Calculated properties

SCAN+rVV10 run on monoclinic Ta4ScV7 (P2/m, monoclinic), long dopant–dopant distance (remark: doubtful: it includes the strain energy of another functional's geometry) finished: pair interaction energy (negative = attractive) = -0.066 eV
PBEsol run on monoclinic Sr3Zn2Sn4 (C2/m, monoclinic) finished: Debye characteristic temperature from elastic data = 229.8 K
HISS run on UCu2P2O10 (C2/m), neutral O vacancy (site 1 of 4), 30-atom cell (remark: doubtful) finished: calculated max. energy gap near E_F = 1.811 eV
GFN1-xTB (tight binding) run on orthorhombic ordered WS0.5Se1.5 (Imm2, orthorhombic), neutral tungsten interstitial (W(i)), supercell size: 24 atoms finished: calculated energy gap between occupied and unoccupied states = 0.000 eV
r²SCAN run on orthorhombic Ba2La2CuAgO8 (Amm2, orthorhombic) finished: mean separation ⟨d⟩ between silver and its 6 closest neighbors = 2.144 Å
WC run on Ta2MoN3 (Pmc21), (110) surface, 8.2 Å film (remark: doubtful: it includes the strain energy of another functional's geometry) finished: specific surface energy = 2.60 J/m^2
r²SCAN run on orthorhombic ordered Si0.5Ge0.5O2 (C2221, orthorhombic) finished: atomic volume = 14.4 Å³ per atom
N12-SX run on orthorhombic ordered CdS0.5Se0.5 (Pmmn, orthorhombic) finished: calculated minimum direct band gap = 0.658 eV
LDA run on monoclinic PtTa2Te6 (C2/m, monoclinic) (remark: doubtful: it includes the strain energy of another functional's geometry) finished: enthalpy of formation = -0.31 eV atom⁻¹
TASK run on cubic ScF3 (Pm-3m, cubic) (remark: doubtful) finished: electron effective mass = 1.90 mₑ
MACE-MPA-0 (machine-learned potential) run on monoclinic Ti3VZnAlC2 (Cm, monoclinic) finished: Hill-averaged shear modulus G_H = 79.78 GPa, Young's modulus (Voigt–Reuss–Hill average) = 201.2 GPa, ω_max(Γ) of the simulation cell = 632.2 cm^-1, enthalpy of mixing ΔH_mix from the P-6m2 end members V4ZnAlC2 and Ti4ZnAlC2 = 3.688 meV per atom, Hill-averaged Poisson ratio = 0.261, polycrystalline longitudinal sound velocity = 7.164 km/s
MACE-MPA-0 (machine-learned potential) run on tetragonal La2Pd4P3 (I-4m2, tetragonal) finished: enthalpy of formation = -1.09 eV atom⁻¹
r²SCAN run on tetragonal RuZnSn4 (I4/mcm, tetragonal), silver replacing ruthenium (Ag(Ru)), 1 out of 4 finished: substitution energy = 2.45 eV
PBEsol run on trigonal AlB5P4As2 (P3m1, trigonal), neutral arsenic vacancy (V(As)) (3-fold site), supercell size: 36 atoms, reference: pure elements finished: defect formation enthalpy ΔH_f = 2.10 eV
r²SCAN run on cubic Zr4Rh4Sb3As (P-43m, cubic) (remark: doubtful: two programs disagree under PBEsol) finished: electron effective mass = 2.00 mₑ
LDA run on 1T-TaS2, lanthanum replacing tantalum (La(Ta)), 1 out of 9 finished: DOS near E_F (about ±0.4 eV) = 0.436 states/eV per atom
LDA run on tetragonal CoCu2Al2 (I4/mmm, tetragonal) finished: total magnetic moment per atom = 0.28 μ_B/atom
SCAN+rVV10 run on tetragonal CdHgZn2Te4 (I-4, tetragonal) finished: enthalpy of formation = -0.37 eV atom⁻¹
PBEsol run on Ag2TeS3 (Cc), (010) surface, 17.0 Å film finished: electron affinity χ = 3.97 eV
MACE-MPA-0 (machine-learned potential) run on triclinic ordered BaSe1.5S0.5 (P1, triclinic), phosphorus replacing selenium (P(Se)) (site 2 of 3), 1 out of 18 finished: substitution energy = 0.84 eV
PBEsol run on ZnPS3, neutral phosphorus vacancy (V(P)) in a sheet, supercell size: 30 atoms, reference: pure elements finished: defect formation enthalpy ΔH_f = 2.22 eV
r²SCAN run on cubic Pt3Bi2Se2 (I213, cubic), tin replacing platinum (Sn(Pt)), 1 out of 12 finished: substitution energy = 1.43 eV
SevenNet-l3i5 (machine-learned potential) run on cubic Ba2TiRuO6 (Fm-3m, cubic), neutral ruthenium vacancy (V(Ru)), supercell size: 40 atoms, reference: pure elements finished: defect formation enthalpy ΔH_f = 3.64 eV
HISS run on orthorhombic Na5InO4 (Pmmn, orthorhombic), (010) face, 15.2 Å thin film finished: calculated energy band gap = 3.37 eV